When CHCN(ads) on Cu(111) is calculated with rev-vdW-DF2 (remark: this method missed its lab check), the formation energy (against CH4(g), NH3(g) and H2(g)) is 4.47 eV.
We ran r2SCAN on P42/nmc tetragonal HfO2 containing 6.25% tin on the metal sites (in-plane lattice fixed to the polar phase's (111) plane at +2% biaxial strain, most stable orientation of this phase, one Hf30Sn2O64 special quasirandom structure) (remark: not checked against measurements; the tetragonal cell is distorted, and is tetragonal only on average) and found that its mean optical permittivity is 4.65.